Computed values

When the He<sub>i</sub> defect in titanium aluminide [P4/mmm] (most favorable position, He surrounded by 1 Ti and 4 Al atoms) is calculated with r2SCAN meta-GGA (remark: run without spin, though r2SCAN would give the crystal moments), the nearest He–Ti separation is 1.71 angstrom, the nearest He–Al separation is 2.20 angstrom and the d(He–nearest ideal Ti site) is 1.57 angstrom.